wurtzite GaN in P6_3mc, complex formed by an iron atom occupying a gallium lattice site and a beryllium atom occupying a gallium lattice site (Fe_Ga–Be_Ga), charge -1, spin 5/2, about C1 symmetry, nucleus: Ga with 4 N at 1.95 Å, 3.17 Å from the atom with the most spin / PBEsol on HSE06 geometries / ⁶⁹Ga quadrupolar coupling constant CQ: 2.90 MHz / net spin within the atom's Voronoi cell: 0.013 electrons